Y₃Ru₂Ge₄ (space group C2/m) was studied in r2SCAN, where its shortest interatomic distance d_min equals 2.420 Å.

Within HSE06, BaAg₂SnS₂Se₂ (space group C2) is found to have a shortest interatomic distance d_min of 2.404 Å.

Within r2SCAN, Hf₂CuGe (space group P2₁/m) is found to have a shortest interatomic distance d_min of 2.425 Å.

In₅N₂As₂Sb (space group Cm) was studied in r2SCAN, where its shortest interatomic distance d_min equals 2.176 Å.

Within r2SCAN, PtPdTe₄ (space group C2/m) is found to have a shortest interatomic distance d_min of 2.699 Å.

Li2TaO3 (space group C2/m) was studied in HSE06, where its shortest interatomic distance d_min equals 1.970 Å.

Within r2SCAN, Zr2FeSi2 (space group C2/m) is found to have a shortest interatomic distance d_min of 2.243 Å.

CsSnF₂Br (space group Cm) was studied in PBEsol, where its shortest interatomic distance d_min equals 2.061 Å.